First-principles data

TASK gives a C₃-back-bonded Si dangling bond near the polar-face interfaces of nitrided SiO2 with 4H-SiC (0.7 Å into the 4H-SiC from interface 1, the Si face, (0001), of 4H-SiC against nitrided SiO2) (remark: one site in one model; the same calculation in HSE06 failed its lab check) a position of the +1/0 charge transition level relative to the valence-band maximum of 4H-SiC of 1.16 eV and a position of the 0/-1 charge transition level relative to the valence-band maximum of 4H-SiC of 2.61 eV.
r2SCAN predicts that an O vacancy near the interface of Al2O3 on 4H-SiC(0001) (3.4 Å into the amorphous Al2O3 from interface 1, the Si face, (0001), of 4H-SiC against Al2O3, at a site bonded to 3 Al) (remark: one site in one model; includes a wider rearrangement of the stack; not converged with the cell's size; a lower structure may be missing; the same calculation in HSE06 missed its lab check) has a position of the +2/0 charge transition level relative to the valence-band maximum of 4H-SiC of 1.70 eV.